Simulation summary

Crystal  Symmetry  Functional  Result
tetragonal Ra2AmS6  P4_2/nmc, tetragonal  r2SCAN+rVV10  effective mass of electrons in the (001) plane 3.6 m_0; electron effective mass along [001] 12 m_0
FeNpBr6  P-31m  r2SCAN+U+rVV10  electron effective mass along [001] 7.2 m_0
trigonal CsCaPuBr6  P-31c, trigonal  r2SCAN+rVV10  effective mass of electrons in the (001) plane 42 m_0
monoclinic K3Ba2US6  C2/m, monoclinic  r2SCAN+rVV10  electron effective mass along b 6.1 m_0; electron effective mass along [100] 9.7 m_0
trigonal YCrTeO6  P-31c, trigonal  r2SCAN+U  effective mass of electrons in the (001) plane 1.2 m_0; electron effective mass along [001] 1.4 m_0
monoclinic CrNbI6  Cm, monoclinic  r2SCAN+U+rVV10  electron effective mass at 20° from [101] 1.8 m_0; electron mass 22° off the c-axis 3.2 m_0; electron effective mass along b 4.0 m_0
monoclinic K2ZrRe2N6  C2/m, monoclinic  DFT-r2SCAN  electron mass 10° off the c-axis 0.44 m_0; electron effective mass along b 0.46 m_0; conduction-band effective mass 10° off the bc-plane normal 1.1 m_0
olivine-type LiScSiO4  -  DFT-r2SCAN  electron effective mass along b 2.2 m_0; electron effective mass along [100] 5.0 m_0; electron effective mass along [001] 7.8 m_0
monoclinic TeAt3  C2/m, monoclinic  r2SCAN+rVV10  electron effective mass along b 0.33 m_0; electron mass 13° off the c-axis 0.61 m_0; conduction-band effective mass 13° off the bc-plane normal 1.4 m_0
orthorhombic MgCdS2  Pmn2_1, orthorhombic  DFT-r2SCAN  electron effective mass along b 0.23 m_0; electron effective mass along [001] 0.24 m_0; electron effective mass along [100] 0.26 m_0
monoclinic C4H10N2S  P2_1/c, monoclinic  r2SCAN+rVV10  electron mass 2° off the c-axis 2.6 m_0; conduction-band effective mass 2° off the bc-plane normal 7.8 m_0; electron effective mass along b 18 m_0
Li2BaCoO4  I-42m  r2SCAN+U  effective mass of electrons in the (001) plane 4.5 m_0; electron effective mass along [001] 3.5 m_0
orthorhombic C4H4N6  Fdd2, orthorhombic  r2SCAN+rVV10  electron effective mass along [001] 3.2 m_0; electron effective mass along b 7.6 m_0; electron effective mass along [100] 19 m_0
tetragonal Zn2SiTe4  I-42m, tetragonal  r2SCAN+rVV10  effective mass of electrons in the (001) plane 0.59 m_0; electron effective mass along [001] 0.60 m_0
trigonal WMo2Cl12  P-31m, trigonal  r2SCAN+U+rVV10  effective mass of electrons in the (001) plane 1.5 m_0
CsCu2I3  Cmcm  r2SCAN+rVV10  electron effective mass along [100] 0.30 m_0; electron effective mass along b 0.32 m_0; electron effective mass along [001] 0.39 m_0
tetragonal BaO2  I4/mmm  DFT-r2SCAN  effective mass of electrons in the (001) plane 0.44 m_0; electron effective mass along [001] 1.6 m_0
monoclinic KB4O6F  Cc, monoclinic  DFT-r2SCAN  electron effective mass at 5° from c* 0.50 m_0; electron effective mass along b 0.72 m_0; effective mass of electrons at an angle of 5° to the crystallographic a axis 0.77 m_0
rhombohedral TlPbSeCl  R3m, rhombohedral  r2SCAN+rVV10  effective mass of electrons in the (001) plane 0.36 m_0; electron effective mass along [001] 0.79 m_0
tetragonal K2MgMnF6  P4/mmm, tetragonal  r2SCAN+U  effective mass of electrons in the (001) plane 0.54 m_0; electron effective mass along [001] 0.53 m_0
triclinic C15H11IO2S  P-1, triclinic  r2SCAN+rVV10  conduction-band effective mass 14° off the bc-plane normal 3.2 m_0; electron effective mass at 18° from [011] 4.7 m_0; effective electron mass along a direction 20° from [010] 13 m_0
monoclinic LiPbYS3  C2/m, monoclinic  DFT-r2SCAN  electron effective mass along b 0.30 m_0; conduction-band effective mass along the [10−1] axis 0.52 m_0; electron effective mass at 24° from c* 0.69 m_0
monoclinic C4H5N5O2  P2_1/c, monoclinic  r2SCAN+rVV10  electron mass 3° off the c-axis 4.2 m_0; conduction-band effective mass 3° off the bc-plane normal 9.5 m_0; electron effective mass along b 17 m_0
monoclinic Ni(SO4)2  C2/m, monoclinic  r2SCAN+U+rVV10  electron effective mass at 23° from [101] 5.0 m_0; electron effective mass at 15° from [10−1] 18 m_0; electron effective mass along b 28 m_0